| Crystal | Space group | Theory | Volume [Å³ per atom] |
|---|---|---|---|
| Fe3Rh4Si (iron rhodium silicide) | I4/mmm, tetragonal | r²SCAN | 13.2 |
| La5Ge3 | I4/mcm | r²SCAN | 29.2 |
| Rb3NpSn2Te6 | C2/m | r2SCAN+rVV10 | 37.6 |
| TiTaGaN (titanium tantalum gallium nitride) | P-6m2, hexagonal | r²SCAN | 13.3 |
| PSc6Te5 | C2/m, monoclinic | r²SCAN | 24.6 |
| Y7CoS5 | Cmcm | r²SCAN | 22.4 |
| BiAuO2 | P63/mmc | r²SCAN | 18.4 |
| AuAlSe2 (gold aluminum selenide) | I-42m, tetragonal | r2SCAN+rVV10 | 25.4 |
| AcHSe | P63/mmc, hexagonal | r²SCAN | 22.1 |
| ScCo2Ge4 (scandium cobalt germanide) | Pnma, orthorhombic | r²SCAN | 14.6 |
| Ti4Rh4Pt5 intermetallic | I4/m, tetragonal | r²SCAN | 14.8 |
| RbLuBeSe3 (rubidium lutetium beryllium selenide) | Cmcm, orthorhombic | r2SCAN+rVV10 | 26.1 |